compound, space group, system, theory, remark, result
trigonal Ta₂N, "P3̄1m, #162", "vacancy-assisted Zn migration, substitutional on the Ta site, paired with a Ta vacancy, chemical potentials limited by the elemental phases or spontaneous vacancy formation, competing compounds neglected", RPBE on r2SCAN geometries, the same calculation in r2SCAN missed its lab check; diffusion in real samples may be far faster, activation energy of diffusion with equilibrium vacancies (Ta-rich) 5.42 eV; activation energy of diffusion with equilibrium vacancies (N-rich) 4.25 eV
3C-GaP, -, "nearest-neighbor Vac_{P}–Mg_{Ga} pair, charge -3, spin 1/2, about Cs symmetry, nucleus: Ga with 3 P at 2.42 to 2.51 Å and 1 Mg at 2.95 Å, with the most spin, mean of 2 alike", HSE06, the isotropic part lacks core polarization, principal ⁶⁹Ga hyperfine value (smallest in size) 1858 MHz; principal ⁶⁹Ga hyperfine value (middle in size) 1873 MHz; principal ⁶⁹Ga hyperfine value (largest in size) 1959 MHz